| Compound | Space group | Functional | Average distance between Ba and its 4 nearest neighbours [Å] |
|---|---|---|---|
| SrBa3Cs4As2Sb2 | Fmm2, #42 | r²SCAN | 3.378 |